Task: estimate the r2SCAN on r2SCAN+rVV10 geometries result for reacted tBuCOOH (split into C5H9O2 (on Si) and H (on O)) on dried a-SiO2 slab with a free OH coverage of 1.4 nm⁻² and strained Si exposed at the surface (adsorbed at an areal density of 0.69/nm²) (remark: one small patch, and a learned potential made the glass; the surface is metastable, as it has a lower form; other products may be lower).
Answer: shift of the vacuum level by the adsorbate (relative to the adsorbate-free surface) -0.41 eV